First-principles data

[PBEsol] Pb4Sb2S [I4/mmm]: mean atomic volume = 32.5 Å^3/atom
[WC] TiIn2F6 [P-3m1]: mean atomic volume = 15.6 Å^3/atom